DFT results

crystal	functional	remark	result
Σ43 (335)[1-10] symmetric tilt grain boundary in rock-salt ZrN	r²SCAN	not checked against measurements	grain-boundary energy γ_GB 2.296 J m⁻²; excess volume per unit interface area 0.41 Å
asymmetric 48.9° grain boundary (1 -4 0)/(-10 -2 7) (Σ51) in CsCl-type IrAl	r²SCAN	not checked against measurements	grain-boundary energy γ_GB 1.69 J m⁻²
bcc molybdenum (110)/(114) grain boundary (Σ3, asymmetric tilt about [1-10])	r²SCAN	this method missed its lab check	grain-boundary energy γ_GB 1.728 J m⁻²; excess volume per unit interface area 0.22 Å
the asymmetric 45° grain boundary (-3 0 -1)/(5 -3 4) in C11b WSi2	PBEsol	not checked against measurements	grain-boundary energy γ_GB 2.03 J m⁻²
91° asymmetrical (9 -1 2)//(0 1 -5) boundary in C11b-structured MoSi2	PBEsol	not checked against measurements	grain-boundary energy γ_GB 2.24 J m⁻²
the Σ59 (3 3 10)[1-10] symmetric tilt grain boundary in bcc Ta	RPBE	the same calculation in r2SCAN missed its lab check; may depend on the cell's size	grain-boundary energy, γ_GB 1.231 J m⁻²
hcp Ru asymmetric GB, 70°, (10 -6 -4 1)/(8 -6 -2 -9)	PBEsol	not checked against measurements	grain-boundary energy γ_GB 2.35 J m⁻²
asymmetric 21.8° grain boundary (1 -5 3)/(1 -17 5) (Σ21) in CsCl-type RhAl	RPBE	not checked against measurements	grain-boundary energy γ_GB 1.48 J m⁻²
the (20-25)[1-210] symmetric tilt grain boundary in hcp Zr	r²SCAN	this method missed its lab check; may depend on the cell's size	grain-boundary energy γ_GB 0.54 J m⁻²; excess volume per unit interface area -0.02 Å
the Σ75 (7-51)[11-2] symmetric tilt grain boundary in fcc Ir	r²SCAN	this method missed its lab check	grain-boundary energy γ_GB 1.757 J m⁻²; excess volume per unit interface area 0.35 Å
Σ11 (332)[1-10] symmetric tilt grain boundary in diamond-cubic C	PBEsol	not checked against measurements	grain-boundary energy, γ_GB 2.275 J m⁻²
fcc Ag grain boundary (Σ13, symmetric tilt, rotation axis [001], GB plane (510))	PBEsol	the same calculation in r2SCAN missed its lab check	grain-boundary energy, γ_GB 0.650 J m⁻²